DFT results

Within RPBE ΔSCF on r2SCAN+rVV10 geometries, a surface Rh atom (bonded to 9 Rh, and to Cl and Si of the adsorbate; 0.1 Å above the adsorbate-free surface's top heavy atom) beside reacted SiHCl3 (split into Cl2Si (on Rh), H (on Rh) and Cl (on Rh)) on bare Rh(111) surface (coverage = 1.01/nm2) (remark: its lab check passed, but had no case like this; other products may be lower) is found to have a Rh 3d5/2 core-level binding energy relative to EF (calibrated against one experimental peak) of 306.94 eV and an EB(Rh 3d5/2) − EB(substrate Rh 3d5/2) of -0.28 eV.